hydroxylated α-cristobalite SiO₂(101) (single silanols, 4.9 OH/nm²), band of the antisymmetric deformation of CH3 bonded to C (2 modes per cell) at the reacting site before the step O-Ru(EtCp)* + N2H4 → O-Ru(NHNH2)* + EtCpH (earlier: Ru(EtCp)(dmpd) binds at O-H and loses dmpd as Hdmpd; dmpd = 2,4-dimethylpentadienyl), computational cell 1.6 nm² in area by GGA-PBEsol (remark: not checked against measurements; another conformer than in r2SCAN+rVV10) → out-of-plane IR intensity per cell 6.0 km/mol